Simulation summary

Formula  Symmetry  Method  Remark  Formation energy [eV per atom]
CrW3Sb8  #89  hybrid DFT (HSE06)  not the ground state; doubtful  0.2
Nb3Pd  #223  hybrid DFT (HSE06)  doubtful: it includes the strain energy of another functional's geometry  -0.2
ordered Ba3Sn0.5Ge0.5O  #225  DFT (LDA)  -  -1.7
Na2Ni3Se4  #69  hybrid DFT (HSE06)  -  -0.7